DFT results

the barium tin sulfide Ba₄SnS₅ in I4/m was studied in r2SCAN+rVV10, where its ρ equals 4.43 g cm⁻³, its E_hull (compound itself excluded from the hull) equals 63 meV/atom and its E_coh equals 4.79 eV per atom.